First-principles data

Mo/o-ZrO₂/Mo stack in short circuit ((001)-oriented Pca2_1 film, (110)-oriented metal), 8 cation planes thick, bcc Mo strained to fit the film, abrupt single-domain model, polarization counted from cubic fluorite, with 1/2 N added for each outermost cation at its top interface, polarized away from the top interface, planes counted from the interface that the polarization points away from; r²SCAN+rVV10 (remark: not checked against measurements); density of states at the Fermi level in cation plane 1: 0.061 per eV per cation; density of states at the Fermi level in cation plane 2: 0.0040 per eV per cation; density of states at the Fermi level in cation plane 3: 0.00023 per eV per cation; density of states at the Fermi level in cation plane 4: 1.9e-05 per eV per cation; density of states at the Fermi level in cation plane 5: 4.8e-05 per eV per cation; density of states at the Fermi level in cation plane 6: 0.00068 per eV per cation
a shorted capacitor of wurtzite Al0.67Sc0.33N (0001) between Mo(110) electrodes, 8 cation planes thick, ordered alloy with zigzag chains of the rarer cation, bcc Mo strained to fit the film, single domain, with 1/3 F added for each outermost cation at its top interface, polarized toward the top interface, planes counted from the interface that the polarization points away from; r²SCAN+rVV10 (remark: not checked against measurements); density of states at the Fermi level in cation plane 1: 0.040 per eV per cation; density of states at the Fermi level in cation plane 2: 0.0043 per eV per cation; density of states at the Fermi level in cation plane 3: 0.00056 per eV per cation; density of states at the Fermi level in cation plane 4: 7.8e-05 per eV per cation; density of states at the Fermi level in cation plane 5: 0.00013 per eV per cation; density of states at the Fermi level in cation plane 6: 0.00067 per eV per cation